Simulation summary

PtCuAl2 (P3m1, #156); PBEsol; ρ(300 K) 8 μΩ·cm
rock-salt HfC, biaxially strained by -1% in the (001) plane; r2SCAN; ρ(300 K) 12 μΩ·cm [experiment: unstrained HfC (rock salt, Fm-3m): resistivity = 45 μΩ cm]
rock-salt SnAs (Fm-3m, #225); r2SCAN; ρ(300 K) 9 μΩ·cm [experiment: resistivity = 50 μΩ cm (298 K)]
fcc Pd, uniaxially strained by +2.4% along [001]; r2SCAN; ρ(300 K) 10 μΩ·cm [experiment: unstrained Pd (Fm-3m): resistivity = 11 μΩ cm (bulk)]
hcp Sc (P6_3/mmc, #194); r2SCAN; ρ(300 K) 57 μΩ·cm [experiment: resistivity = 56.2 μΩ cm (α, 298 K)]
HfTi3N2 (Amm2); PBEsol; ρ(300 K) 25 μΩ·cm
Mg2La (Fd-3m, #227); r2SCAN; ρ(300 K) 53 μΩ·cm
B11 ZrAg (P4/nmm), +2.4% uniaxial strain along [110]; PBEsol; ρ(300 K) 16 μΩ·cm
LaRh2B2C (I4/mmm, #139), lattice fixed to that of LaNi2B2C; PBEsol; ρ(300 K) 12 μΩ·cm
Li2AlZn (F-43m, #216), m/n superlattice, m = 1, n = 1; PBEsol; ρ(300 K) 6 μΩ·cm
ScAu2 (I4/mmm, #139); r2SCAN; ρ(300 K) 10 μΩ·cm
AlB2-type TaB2, biaxially strained by -3% in the (11-20) plane; PBEsol (remark: doubtful); ρ(300 K) 8 μΩ·cm [experiment: unstrained TaB2 (AlB2 type, P6/mmm): resistivity = 33 μΩ cm]
B32 LiCd; PBEsol (remark: doubtful); ρ(300 K) 8 μΩ·cm
Li (Im-3m), +1.6% biaxial strain in the (001) plane, other dimensions held; r2SCAN; ρ(300 K) 10 μΩ·cm [experiment: unstrained Li (Im-3m): resistivity = 8.55 μΩ cm (273 K, conductivity)]
rock-salt TiN, under an applied pressure of 3 GPa; r2SCAN; ρ(300 K) 16 μΩ·cm [experiment: TiN (fcc, Fm-3m) at ambient pressure: resistivity = 21.7 μΩ cm (293 K)]
L12 ScPt3 (Pm-3m, #221); r2SCAN; ρ(300 K) 17 μΩ·cm
AlB2-type ScB2 (P6/mmm, #191); r2SCAN; ρ(300 K) 9 μΩ·cm [experiment: resistivity = 55 μΩ cm (293 K, approximate, read from a figure)]
NbMo2CN2 (P-6m2, #187); PBEsol; ρ(300 K) 14 μΩ·cm
SrSn2Si2 (P-3m1); r2SCAN; ρ(300 K) 28 μΩ·cm
LaIn3 (Pm-3m); PBEsol; ρ(300 K) 16 μΩ·cm [experiment: resistivity = 15.7 μΩ cm (AuCu3 type, single crystal, 300 K, four-probe dc)]
NiCuAl3 (P3m1); PBEsol; ρ(300 K) 5 μΩ·cm
WMoGe4 (P4/mmm); PBEsol (remark: doubtful); ρ(300 K) 37 μΩ·cm
In (I4/mmm, #139), under an applied pressure of 0.5 GPa; r2SCAN; ρ(300 K) 10 μΩ·cm [experiment: In (A6, I4/mmm) at ambient pressure: resistivity = 8.37 μΩ cm]
Ru2RhPt (P4mm, #99); PBEsol; ρ(300 K) 10 μΩ·cm
Zr2CP (P-3m1, #164); r2SCAN; ρ(300 K) 112 μΩ·cm
CsCl-type TiRu; PBEsol; ρ(300 K) 5 μΩ·cm
YP (Fm-3m, #225); r2SCAN (remark: doubtful); ρ(300 K) 34 μΩ·cm
L10 PdAg (P4/mmm, #123); PBEsol; ρ(300 K) 2 μΩ·cm
TaMo2CN2 (P-6m2, #187); PBEsol; ρ(300 K) 15 μΩ·cm
Hf2TiC3 (P-3m1); r2SCAN; ρ(300 K) 14 μΩ·cm
bcc W; r2SCAN; ρ(300 K) 5 μΩ·cm [experiment: resistivity = 5.5 μΩ cm (293 K)]
TaMo (P4/nmm), on the lattice of WMo; PBEsol; ρ(300 K) 4 μΩ·cm